Computed values

[DFT-PBEsol] H-covered Si(001)-2×1, band of the Si-H stretch of SiH2 bonded to two Si (the lower in wavenumber of 2 such; one mode per cell) at the reacting site before the step H* + H* → H2(g) (with one atom from each of two neighbouring top atoms that aren't dimerised (SiH-H and GeH-H); each site atom also has an outer H), 2.4 nm² cell (remark: not checked against measurements; rough, from few k-points): infrared intensity (per cell, summed over both in-plane directions) = 110 km/mol
[DFT-PBEsol] amorphous SiO2 with 4.1 OH per nm², band of the torsion of OH bonded to Si (one mode per cell) at the reacting site before the step O-H* + SiMe3(NMe2) → O-SiMe2(NMe2)* + CH4, 1.5 nm² cell (remark: not checked against measurements; one small patch, and a learned potential made the glass; less sure, as it couples to atoms that were held; rough, from few k-points): infrared intensity (per cell, summed over both in-plane directions) = 6.9 km/mol